First-principles data

- (102)-oriented WSi₂ surface in I4/mmm, No. 139, outer planes as cut: W/Si/Si/W at depths of 0.0/0.4/0.8/1.2 Å, axes: 3.2 × 3.2 × 7.9 Å: optB88-vdW//rev-vdW-DF2 (remark: not checked against measurements) work function φ 4.42 eV [experiment: WSi2 (I4/mmm): work function = 4.62 eV]